{"compound": "rhombohedral ordered BaS0.25Se0.75", "space_group": "R-3m", "system": "neutral missing Ba atom (v_Ba) (next to 3 S and 3 Se), periodic cell with 32 atoms", "method": "GGA-PBEsol", "remark": "doubtful: the moment doesn't fit the electron count, so bands are partly filled on this k-mesh", "total spin magnetic moment of the cell [μ_B]": 1.532, "maximum spin magnetic moment on a single atom [μ_B]": 0.216}
{"compound": "MgZrTiO5", "space_group": "Cmc21", "system": "Sc substituting for Ti, 1 in 6", "method": "BEEF-vdW", "total spin magnetic moment of the cell [μ_B]": 0.999, "maximum spin magnetic moment on a single atom [μ_B]": 0.360}